Si(111) with one H on each top Si atom, etch step (*Si)2SiF2 + HCl(g) → (*Si)SiClF2 + *SiH (HCl breaking the Si-Si back bond; once the site has reacted with 1 HF), 1.15 nm² cell | transition-state theory on RPBE//r2SCAN+rVV10 (remark: r2SCAN+rVV10 missed its lab check on barriers) | log10(rate/s⁻¹) per free site, from the gas at 1 Torr and 25 °C -26.1 | log10(rate/s⁻¹) per free site, from the gas at 1 Torr and 250 °C -13.7 | log10(rate/s⁻¹) per free site, from the gas at 1 Torr and 600 °C -7.1
α-cristobalite SiO2(101) with 4.9 single Si-OH groups per nm², reaction O-AlEt2* + NH3 → O-AlEt(NH2)* + C2H6 (co-reactant's ligand exchange; following O-H* + AlEt3 → O-AlEt2* + C2H6; the grafted Al is bonded to one O and one OH of the surface), 1.63 nm² cell | transition-state theory on ωB97M-V//r2SCAN+rVV10 (remark: r2SCAN+rVV10 missed its lab check on barriers) | log10(rate/s⁻¹) per free site from the gas at 1 Torr, 200 °C 2.5 | log10(rate/s⁻¹) per free site from the gas at 1 Torr, 300 °C 2.5 | log10(rate/s⁻¹) per free site from the gas at 1 Torr, 400 °C 2.4 | log₁₀ of the first-order rate constant for reaction from the adsorbed state, in s⁻¹, at 100 °C 1.2 | log₁₀ of the first-order rate constant for reaction from the adsorbed state, in s⁻¹, at 200 °C 3.6 | log₁₀ of the first-order rate constant for reaction from the adsorbed state, in s⁻¹, at 300 °C 5.1
β-Si3N4(0001) with a mixed termination of 6.0 NH and 6.0 Cl per nm², etch step (*N)2(*NH)SiCl + HF(g) → (*N)2(*NH)SiF + HCl(g) (HF replacing Cl), 1.50 nm² cell | transition-state theory on RPBE//r2SCAN+rVV10 (remark: r2SCAN+rVV10 missed its lab check on barriers) | log10(r/s⁻¹) for barrier crossing per vacant site from the gas at 1 Torr and 25 °C -28.2 | log10(r/s⁻¹) for barrier crossing per vacant site from the gas at 1 Torr and 250 °C -15.0 | log10(r/s⁻¹) for barrier crossing per vacant site from the gas at 1 Torr and 600 °C -7.9
2×1-reconstructed clean Si(001), reaction SiH3Cl(g) → SiH2Cl* + H* (dissociative adsorption; SiH2Cl goes to the Ge atom and H to the Si atom) at the two atoms of one dimer (bare Si and bare Ge), 2.36 nm² cell | transition-state theory on rev-vdW-DF2//r2SCAN+rVV10 (remark: r2SCAN+rVV10 missed its lab check on barriers) | log10(rate/s⁻¹) per free site from the gas at 1 Torr, 400 °C 1.9 | log10(rate/s⁻¹) per free site from the gas at 1 Torr, 600 °C 1.9 | log10(rate/s⁻¹) per free site from the gas at 1 Torr, 800 °C 1.9 | log10(rate/s⁻¹) per free site from the gas at 1 Torr, 1000 °C 2.0 | log₁₀ of the first-order rate constant for reaction from the adsorbed state, in s⁻¹, at 400 °C 9.8 | log₁₀ of the first-order rate constant for reaction from the adsorbed state, in s⁻¹, at 600 °C 10.4